First-principles data

| formula | symmetry | functional | CIE 1976 lightness | a* value | color parameter b* | CIELAB chroma |
|---|---|---|---|---|---|---|
| La$_8$Bi$_3$Te$_4$Se | R-3m | r²SCAN+rVV10 | 60 | 1 | -6 | 6 |
| Ti$_6$Pt$_7$Al$_{16}$ | Fm-3m | r²SCAN | 78 | 0.00 | 6 | 6 |
| La$_6$CBi$_2$N | Fm-3m | r²SCAN+rVV10 | 59 | 14 | -7 | 16 |
| LaRhPt | P-6m2 | r²SCAN | 81 | -3 | 3 | 4 |
| Sc$_2$Mg$_3$Hf$_2$ | Cmmm | r²SCAN | 83 | 1 | 3 | 4 |
| BaTeSe$_2$ | C222 | r²SCAN+rVV10 | 65 | 1 | 3 | 3 |
| Ca$_2$LaIn$_3$ | Cmmm | r²SCAN | 82 | 1 | 1 | 1 |
| Ca$_3$IrZn$_3$ | C2/m | r²SCAN | 79 | 1 | 1 | 2 |